Simulation summary

Compound, Symmetry, Case, Functional, Remark, Result
Mo₃Si, Pm3̄n, "Fe substitutional on Mo, chemical potentials bounded by the elemental phases or spontaneous vacancy formation, competing compounds not considered", RPBE on r2SCAN geometries, not checked against measurements, "solution energy of Fe under Mo-rich conditions, relative to bulk Fe 0.84 eV; solution energy of Fe under Si-rich conditions, relative to bulk Fe 0.44 eV"
perovskite GdScO3, -, "(111) film at -2% biaxial strain, space group P21/c", r2SCAN+rVV10, not checked against measurements, energy of the strained cell relative to the stress-free cell 41.1 meV per formula unit; average in-plane stress (tensile positive) -4.4 GPa
amorphous InGaZnO_x (In/Ga/Zn molar ratio 3/1/2), -, "In atom (bonded to 6 O; 3.86 Å from the defect) at an O vacancy holding one H (charge +1; as H on metal; the missing O was bonded to 1 In and 2 Zn; nearest metals Zn at 1.9 Å, Zn at 2.0 Å, In at 2.1 Å, In at 3.3 Å and Ga at 3.4 Å)", r2SCAN meta-GGA, "such values missed their lab check, which had only other elements; a learned potential made the glass", ¹¹⁵In quadrupolar coupling constant C_Q -219 MHz; electric field gradient asymmetry parameter 0.60
amorphous La2O3, -, "one He atom, at one cell's lowest site, centred 0.63 Å from the nearest atom of the undisturbed glass, closest contact He to La 2.69 Å", rev-vdW-DF2 on r2SCAN+rVV10 geometries, not checked against measurements; a learned potential made the glass; bonds of the glass change; counted from a lower form of the glass, "dissolution energy (referenced to the free gas, negative if favorable) 0.26 eV"
single Al adatom on α-cristobalite SiO2(101) with 2.4 OSiMe3 and 2.4 OH per nm², -, no reaction with the surface, DFT (PBEsol), the same calculation in r2SCAN+rVV10 missed its lab check; may include a change of the surface itself; an atom lies within the surface, binding energy relative to the free atom (positive = bound) 0.76 eV
amorphous InGaZnO_x (In/Ga/Zn molar ratio 1/4/1), -, "Zn atom (bonded to 4 O; 3.82 Å from the defect) at an O vacancy holding one H (charge +1; as H on metal; the missing O was bonded to 3 Ga and 1 Zn; nearest metals Ga at 1.8 Å, Ga at 2.0 Å, Ga at 2.4 Å, Zn at 2.6 Å and Ga at 3.6 Å)", r2SCAN meta-GGA, "not checked against measurements; a learned potential made the glass; without the cell's charged background, about 0.2 eV higher per unit of positive charge; with the core hole its sign may differ", "Zn 1s binding energy shift without final-state effects, relative to the Zn average in the defect-free film 0.22 eV; defect-induced initial-state shift in the Zn 1s binding energy of the same atom -0.03 eV"
non-crystalline GeO₂, -, "reaction Ge-O + HCl → Ge-Cl + H-O of one molecule with one Ge-O bond, before reaction, molecule next to a 1.74 Å scissile bond chosen as representative, where the attacked germanium has 4 O ligands and the leaving oxygen binds 2 Ge at 127° to the bond", r2SCAN+rVV10, a learned potential made the glass, Bader charge on Ge at the site of attack 2.51 e; Bader charge q(O) of the leaving atom -1.25 e; Bader charge of the molecule-derived Cl -0.34 e; Bader effective charge of the H atom that undergoes transfer 0.34 e
a free-standing (100) film of 6 cation layers cut from polar orthorhombic (Pca21) ZrO2, -, "polar axis c, with 1 × (3 O replaced by 2 N) on each face per 26 Å² cell", r2SCAN+rVV10, not checked against measurements; the k-mesh can miss a band edge, "electron affinity from the bulk CBM, averaged over both surfaces 3.62 eV"
amorphous InGaZnO_x (In/Ga/Zn molar ratio 1/3/2), -, "O atom (neighbours Ga at 1.94 Å (which has 4 O), Zn at 1.98 Å (4 O), Ga at 1.99 Å (6 O); 2.19 Å from the defect) at an O vacancy (charge 0; the missing O was bonded to 3 Ga; nearest metals Ga at 1.6 Å, Ga at 2.5 Å, Zn at 2.6 Å, Ga at 2.6 Å and Ga at 3.3 Å), 1 eV line broadening, absolute energy scale set by the measured peak of ZnO", r2SCAN with half a core hole, such values missed their lab check; a learned potential made the glass, "rising-edge energy at 0.25 Mb in the O K-edge absorption spectrum 531.76 eV; normalized first moment of the O K-edge XAS spectrum over 528–548 eV 538.76 eV; energy of the 1st of 3 peaks in the oxygen K-edge X-ray absorption spectrum 534.1 eV; energy of the 2nd of 3 peaks in the O K-edge XANES 536.4 eV; E_peak (O K-edge absorption, peak 3 of 3) 540.3 eV"
hydroxylated m-HfO₂(1̄11) with 2.3 terminal and 2.3 bridging OH per nm², -, "reaction O-H* + SiBr4 → O-SiBr3* + HBr (first ligand exchange), simulation cell of area 1.31 nm²", r2SCAN+rVV10, other bonds change too, "d_Si–O (newly formed bond, final state) 1.59 angstrom"
amorphous InGaZnO_x (In/Ga/Zn molar ratio 5/1/6), -, "O atom (bonded to 3 In and 1 Zn; 3.14 Å from the defect) at an O vacancy holding one H (charge +1; as H on metal; the missing O was bonded to 2 In and 2 Zn; nearest metals Zn at 2.0 Å, In at 2.1 Å, In at 2.1 Å, Ga at 3.7 Å and Ga at 3.7 Å)", HSE06 on r2SCAN geometries, such values missed their lab check; a learned potential made the glass; includes a lasting rearrangement of the glass, oxygen-17 quadrupolar coupling C_Q 1.63 MHz
amorphous Ga-Zn-O with Ga:Zn = 1:5, -, "O atom (bonded to 4 Zn; 2.91 Å from the defect) at an O vacancy holding one H (charge -1; as H on metal; the missing O was bonded to 4 Zn; nearest metals Zn at 1.6 Å, Zn at 1.7 Å, Zn at 1.7 Å, Zn at 2.2 Å and Zn at 3.5 Å)", HSE06 on r2SCAN geometries, "such values missed their lab check; a learned potential made the glass; metals trap two of the electrons, and in HSE06 such forms are almost never as stable as charge +1", oxygen-17 quadrupolar coupling C_Q -2.06 MHz
amorphous In-Zn-O with In:Zn = 2:1, -, "O atom (bonded to 2 In and 2 Zn; 3.78 Å from the defect) at interstitial H (charge +1; as a hydroxyl; nearest metals In at 2.6 Å, In at 2.6 Å, In at 2.7 Å, Zn at 2.8 Å and Zn at 2.9 Å)", r2SCAN meta-GGA, such values missed their lab check; a learned potential made the glass, oxygen-17 quadrupolar coupling C_Q 2.96 MHz; electric field gradient asymmetry parameter 0.65
Mo at the coincidence interface of Cu(111) with N-terminated WC-type TaN(0001), -, "one solute atom per 0.66 nm², matched at 4:3 surface cells, rotated by 30°, TaN strained by -0.6% and -0.6%", r2SCAN meta-GGA, "this method missed its lab check; an idealized interface, with no sites tried inside the TaN; the two sides sheared, so it depends on the coverage; the fracture surfaces are metastable", "solute-induced change in the work of separation per solute atom in the Rice-Wang model, solute on the TaN side after fracture (negative = embrittling) -0.87 eV; change in work of separation per unit area, solute on the TaN fracture surface -0.21 J/m2"
HfSiO4, I41/amd, "N migration by the vacancy mechanism, path: the lowest for long-range travel along one line, on O's site, paired with a vacancy of O, charge -1", DFT (PBEsol), a rival form or path lies close; not checked against measurements, "pressure derivative of the migration barrier, dE_m/dP 4.4 Å³; biaxial strain sensitivity of the activation energy for migration, (001) plane, tension positive -74 meV/%; (∂E_m/∂ε)_min over orientations, uniaxial stress along [100], tension positive -49 meV/%; highest change in migration barrier per unit tensile strain over all orientations, uniaxial stress along [100] -20 meV/%"
wurtzite-phase Al₀.₈₆Sc₀.₁₄N(0001) film with top and bottom WSi₂(110) electrodes shorted together, -, "8 cation planes thick, ordered alloy with zigzag chains of the rarer cation, tetragonal WSi2 strained to fit the film, abrupt single-domain model", PBEsol on r2SCAN+rVV10 geometries, not checked against measurements; the electrode is strained by up to 7.7%; an electrode reconstructed, electric field in the film perpendicular to the interfaces (positive in the polarisation direction) 2.2 MV/cm